DFT results

With r²SCAN, we obtain for FeIn₂Mn in P4/mmm a shear modulus of 39 GPa and a Young's modulus of 103 GPa.
With r²SCAN, we obtain for AlFeH₆K in Imma a volume of 8.7 Å³/atom.
Calculations on Bi2Fe4O9 in Pbam with r2SCAN+U, by a search for non-collinear orders yield a net moment with spins free to turn of 0.00 μB per formula unit.
With r²SCAN, we obtain for Co₅Ga₄Mn in P4/mmm a bulk modulus of 177 GPa.
With r2SCAN+rVV10, we obtain for Ca₂LaSiSn in Cmcm (without spin polarization) a density of 4.32 g/cm³, a cohesive energy of 4.00 eV/atom and a states at Fermi level of 0.576 per eV per atom.
With PBEsol+DMFT at 600 K with a fixed double counting, we obtain for GeMnZn in P4/nmm a magnetic ions' share of the states at the poorer edge of the gap by DMFT, taken as 0 if there is no gap or a wide band sets it of 0.00 % and a mean lasting moment of the Mn atoms by DMFT of 2.59 μB.
With r²SCAN, we obtain for Co₇Fe₃ in C2/m a largest atomic moment of 3.01 μB, a magnetisation of 2.28 T, a size of the spin polarisation at Fermi level of 62 % and a lead of parallel spins over the best other order of 161 meV per magnetic atom. In the lab, Co7Fe3 (Im-3m) shows a saturation magnetisation of 1.933 T (298 K).
Calculations on K4MnF6 in R-3c with r2SCAN+U (remark: the magnetic order is undecided) yield a largest atomic moment of 4.26 μB, a magnetisation of 0.31 T and a lead of parallel spins over the best other order of 0.0 meV per magnetic atom.
Calculations on Bi₂FeGaO₆ in P1 with r2SCAN+U yield a formation energy of -1.64 eV/atom.
Calculations on Al₂O₇Si₂ in C2/c with HSE yield a computed least direct gap of 7.19 eV.
Calculations on Pt2SnSb3 in P21 with r²SCAN yield a bulk modulus of 112 GPa.
Calculations on I₆MgMn₂ in P-31m with r²SCAN yield a magnetisation μ0M in r2SCAN of 0.00 T.
Calculations on OSc₃Y in P2₁/c with r²SCAN yield a formation energy of -1.21 eV/atom.
With r²SCAN, we obtain for Co₂FeY₂ in Cmce a magnetic moment of 0.00 μB/atom.
With r2SCAN+rVV10, we obtain for MgO₅Te₂ in Pbcn a bulk modulus of 69 GPa.
With derived from r2SCAN and from AFQMC on cohesion (with the RPA's size correction), we obtain for Li₂O in Fm-3m a cohesive energy by AFQMC per volume of 0.5053 eV/Å³.